1. ZrGe (Pnma), (110) surface, 6.8 Å film: HISS+SOC workfunction 3.6 eV
2. Ni<sub>3</sub>PtCr (C2/m, no. 12), (1 0 0) surface, 19.0-Å-thick slab: WC workfunction 4.1 eV